DFT results

Ag5 Zn4 (I4/mmm, #139)
functional: r²SCAN
density: 9.284 g/cm³
mean distance to the nearest neighbour: 2.763 Å
lattice constant a: 2.897 Å
lattice constant c: 34.14 Å
mean distance from the Zn site to its first shell of neighbours: 2.765 Å

Ag2 Cd1 Se2 Si1 Te2 (Pm, #6)
functional: HSE
density: 5.570 g/cm³
mean distance to the nearest neighbour: 2.498 Å
lattice constant a: 7.512 Å
lattice constant b: 8.588 Å
lattice constant c: 7.615 Å
β of the conventional cell: 111.0 °

iron(II) bromide (FeBr2) (C2/m, #12)
functional: rVV10
remark: not the ground state
density: 4.754 g/cm³
mean distance to the nearest neighbour: 2.631 Å
lattice constant a: 6.642 Å
lattice constant b: 3.715 Å
lattice constant c: 6.106 Å
β of the conventional cell: 90.46 °
expt.: FeBr2 (P-3m1): density 4.64 g/cm³ (298 K)

Ag2 Al5 Co2 Pt1 (C2/m, #12)
functional: GGA-PBEsol
density: 8.044 g/cm³
mean distance to the nearest neighbour: 2.490 Å
lattice constant b: 4.179 Å
lattice constant c: 5.245 Å
β of the conventional cell: 107.5 °
mean distance from the Ag site to its 14 nearest neighbours: 2.816 Å